Calculated properties

rock-salt ZrS | PBE | DOS near E_F (about ±0.2 eV): 0.714 states/eV per atom | mean Fermi speed: 7.693 10⁵ m/s